Calculated properties

Cd$_9$Li intermetallic (Pmmm) was studied in r2SCAN meta-GGA, where its V/N equals 21.0 Å³ per atom. Ag$_2$GeMgS$_4$ (I$\bar{4}$2m) was studied in PET-OMat-S (machine-learned potential), where its formation energy equals -0.53 eV per atom.